r2SCAN+rVV10 shifted to the HSE06 gap run on Rb4DyHo3Se8 (R-3m, #166) (remark: 4f levels left out) finished: theoretical offset of the absorption onset above the band gap = 0.78 eV, photon energy hν at the 10 per micron onset of direct absorption = 3.56 eV, absorption coefficient at 589 nm from direct transitions = 0.00 per μm, ideal solar cell efficiency η (thickness L = 0.5 μm, direct absorption) = 1.0 %
r2SCAN run on Y5NiRh4 (P4/mmm, #123) finished: reflectance (λ = 450 nm) = 35 %, reflectance (λ = 550 nm) = 41 %, reflectance (λ = 633 nm) = 53 %, reflectance (λ = 650 nm) = 56 %